Computed values

Formula & Space group & Case & Method & Result \\
\hline
TiGeO₄ & Imm2 & - & PBEsol & cell parameter a 3.717 angstrom; b-axis length 5.869 angstrom; unit cell dimension c 8.798 angstrom; volumetric mass density 3.193 g/cm3; average nearest-neighbour interatomic distance 1.801 angstrom; min. internuclear distance 1.762 angstrom \\
GaN (gallium mononitride) & I4̄m2 & Ge_{N} defect, -2.4% (001) epitaxial strain, dopant fraction 1/16 & PBEsol & cell parameter a 3.103 angstrom; unit cell dimension c 4.777 angstrom; average of the 4 shortest interatomic distances from the doping site 2.251 angstrom; ΔV/V (per-atom volumes) 3.539 % \\